DFT results

formula; system; functional; remark; O-Al distance at the transition state, a bond that the reaction breaks, longer of two [Å]; lower limit of the imaginary vibrational frequency at the transition state [cm-1]
hydroxylated α-Al2O3(0001), with 15.3 bridging OH per nm²; etch step *Al + *OH + HF(g) + HF(g) → *Al-F + HF(g) + H2O(g) (HF turning OH into H2O, with a second HF as the proton's relay), 1.37 nm² cell; r2SCAN+rVV10; the saddle covers only a later part of the step; 2.24; 154